AsGa<sub>5</sub>InSb<sub>5</sub> in Cm was studied in DFT (PBE), where its formation energy referenced to the Cm phases of Ga<sub>6</sub>AsSb<sub>5</sub> and In<sub>6</sub>AsSb<sub>5</sub> equals 8.241 meV/atom. Within LAK, In3Ga3AsSb5 in Cm (remark: doubtful: it includes the strain energy of another functional's geometry) is found to have a formation energy referenced to the Cm phases of Ga<sub>6</sub>AsSb<sub>5</sub> and In<sub>6</sub>AsSb<sub>5</sub> of 14.08 meV/atom. AsGaIn<sub>5</sub>Sb<sub>5</sub> in Cm was studied in LAK (remark: doubtful: it includes the strain energy of another functional's geometry), where its formation energy referenced to the Cm phases of Ga<sub>6</sub>AsSb<sub>5</sub> and In<sub>6</sub>AsSb<sub>5</sub> equals 23.09 meV/atom.